First-principles data

DD-PBE0 on HSE06 geometries gives the complex formed by boron on the aluminum site and oxygen on the nitrogen site (BAl–ON) in wurtzite aluminum nitride (charge 0, spin 1/2, about Cs symmetry) a spin population summed over all Al atoms of 0.26 electrons, a spin population summed over all B atoms of 0.49 electrons, a spin population summed over all N atoms of 0.25 electrons and a spin population summed over all O atoms of 0.00 electrons.
rev-vdW-DF2 gives an ordered monolayer of the phosphonic acid C6H7O3P (R-PO(OH)2 → RPO3H* + H*, R = phenyl, H* on a surface anion) on unpassivated (110) face of rutile-structured GeO2 (3.74 molecules per nm², 2 per cell) (remark: not checked against measurements; sensitive to the slab's thickness; a proton has passed between the heads, so the equation gives their average form) a SAM formation energy per molecule vs the unfunctionalized surface and gas-phase precursor (negative if exothermic) of -2.82 eV and a monolayer formation energy per unit area from the uncoated surface and the gas (negative if favourable) of -10.5 eV/nm².
r2SCAN on HSE06 geometries gives the complex formed by calcium on the gallium site and indium on the gallium site (CaGa–InGa) in wurtzite gallium nitride (charge 0, spin 1/2, about C1 symmetry, nucleus: In with 4 N at 2.07 to 2.12 Å, part of the defect, 4.89 Å from the atom with the most spin) an indium-115 quadrupole coupling constant eQV_zz/h of -89.3 MHz and a ∫(ρ↑ − ρ↓) dV over the atom's Voronoi cell of 0.000 electrons.
HSE06-D3(BJ)//r2SCAN+rVV10 gives the reaction La(dmae)* + F* + Hdmae(g) → La(dmae)2* + HF(g) (dmae = 2-dimethylaminoethoxide) at a top La atom (originally bonded to 9 F) on LaF3(0001) surface (1.33 nm² cell) (remark: not checked against measurements; a state may be metastable; crowded by its periodic images) a reaction energy of the ligand's uptake of -0.13 eV.
HSE06 hybrid DFT gives an O atom (bonded to 3 Al at 1.70 to 1.93 Å; 5.0 Å from the defect's centre; 5.2 Å into the amorphous Al2O3 from the interface) at an O vacancy (charge 0; 0.8 Å into the amorphous Al2O3 from the interface) in a stack of Al2O3 on cation-terminated In0.5Ga0.5As(001) (remark: one small model of the interface; the alloy is an ordered stand-in; atoms move off their sites) an IAO partial charge on O in the ground state of -0.89 e.
r2SCAN on HSE06 geometries gives N on O's site next to Zr on Si's site in alpha-quartz SiO2 [P3221] (charge +2, spin 1/2, about C1 symmetry, nucleus: O with 1 Si at 1.63 Å and 1 Zr at 1.91 Å, 2.76 Å from the atom with the most spin) a ¹⁷O NQCC of -2.64 MHz and a ∫(ρ↑ − ρ↓) dV over the atom's Voronoi cell of 0.023 electrons.
HSE06 on r2SCAN geometries gives an In atom (bonded to 5 O at 2.09 to 2.24 Å) in amorphous oxide with a metal composition of In:Ga:Zn = 2:1:3 (defect-free, quenched sample 7) (remark: such values missed their lab check, which had only other elements; a learned potential made the glass) a ¹¹⁵In quadrupolar coupling constant C_Q of 300 MHz.
r2SCAN+rVV10//rev-vdW-DF2 predicts that the (CH3)2NNH2* → CH3N(CH2)NH2* + H* step on the (0001) facet of Ru precovered with 0.6 p-cymene per nm² (1.59 nm² cell, cymene: p-cymene) (remark: the same calculation in rev-vdW-DF2 missed its lab check on clean surfaces' barriers) has an E_TS − E_IS, with the adsorbed reactant as initial state of 0.63 eV.
ωB97M-V/SMD//B3LYP-D4 gives Ge–Ge bond cleavage in GeH2(OH)-GeH3 (Ge cluster model) by H2O, assisted by NH3, in aqueous solution (3 further explicit waters, etchant at 1 mol/L, associative path) (remark: this method missed its lab check; in ωB97M-V/SMD it lies below a neighboring minimum, so is no barrier from that side) a Gibbs energy of activation for TS1 measured from the separated reactants (Ge-O formation and H transfer, 25 °C) of 49.7 kJ mol⁻¹.
rev-vdW-DF2 predicts that the reaction MoI4* + SiCl3* → MoI3* + SiCl3I* on tetragonal MoSi2(110) with a mixed Mo/Si termination (remark: this method missed its lab check) has an activation barrier from reactants adsorbed at infinite separation of 0.86 eV.
ωB97M-V//ωB97X-D3(BJ) predicts that Cu(acac)2 + SiHCl3 → Cu(SiCl3)(acac) + Hacac (gas-phase silylation) (Hacac: acetylacetone (enol), acac: acetylacetonate) (remark: not checked against measurements) has a 298 K reaction enthalpy of 105.7 kJ mol⁻¹, a ΔG of reaction at 100 °C and 1 bar of 93.7 kJ mol⁻¹, a ΔG of reaction at 200 °C and 1 bar of 91.0 kJ mol⁻¹, a ΔG of reaction at 300 °C and 1 bar of 88.4 kJ mol⁻¹ and a ΔG of reaction at 400 °C and 1 bar of 85.9 kJ mol⁻¹.
DD-r2SCAN gives Fe on Ti's site in rutile TiO2 [P42/mnm] (net spin 5 μB at charge -1 and 4 μB at charge -2) (remark: depends on the cell's size; from an extrapolated curve; such barriers missed their lab check, and real ones can be far lower) a classical barrier for electron capture at charge state -1 (configuration-coordinate diagram) of 0.00 eV and an E_b (Marcus), electron capture, q = -1 of 0.00 eV.
RPBE//rev-vdW-DF2 gives the step CH3CH(CH3)OH* → CH3CH(CH2)OH* + H* on hfac-precovered Ir(111) (1.9 hfac/nm²) (1.61 nm² cell, hfac: hexafluoroacetylacetonate) (remark: any barrier to entering the layer is left out) a transition-state level on the energy profile, with the gas-phase reactant as zero of 1.51 eV.
RPBE on r2SCAN geometries gives vacancy-assisted copper migration in Al3 Ru2 [#139] (on Al's site, paired with a vacancy of Al) (remark: not checked against measurements) a solute–vacancy binding enthalpy at 0 K (positive when the pair is bound) of -0.01 eV.
PBEsol on HSE06 geometries gives the complex formed by fluorine on the oxygen site and a vacancy on the oxygen sublattice (FO–VO) in theta-alumina (charge 0, spin 1/2, on the O site with 3 Al at a mean 1.83 Å and the O site with 3 Al at a mean 1.79 Å, about C1 symmetry, nucleus: F with 3 Al at 1.92 to 2.14 Å, part of the defect, 2.14 Å from the atom with the most spin) (remark: in a test radical the isotropic part was over 25% off the all-electron value) a ¹⁹F isotropic hyperfine interaction A_iso of 318 MHz and a ¹⁹F axial hyperfine parameter (A∥ − a_iso)/2 of 21.4 MHz.
r2SCAN + one-dimensional multiphonon theory with HSE06 coupling predicts that interstitial tantalum (Ta_{i}) in β-silicon nitride (net spin 1 μB at charge 0 and 0 μB at charge -1, in a metastable form at charge -1) (remark: one charge is never the lowest (negative U); other routes probably dominate; such values missed their lab check badly, and real capture can be far faster) has a direct non-radiative multiphonon capture cross-section for electrons at 300 K, defect initially in charge state 0 of 4.2e-19 cm².